Simulation summary

clean β-Ga₂O₃(010) surface, surface Ga atom (bonded to 4 O, and to N of the adsorbate; 0.2 Å below the adsorbate-free surface's top heavy atom) beside reacted SiMe2(NMe2)2 (split into C4H12NSi (on Ga and O) and C2H6N (on Ga)), coverage 0.73 per nm²
functional: r2SCAN ΔSCF on r2SCAN+rVV10 geometries
remark: its lab check passed, but had no case like this; the surface is metastable, as it has a lower form; its calibration, in a metal, may not carry over; other products may be lower
core-level Ga 2p3/2 binding energy (from the vacuum level of the adsorbate-free surface, calibrated to one measured line): 1123.16 eV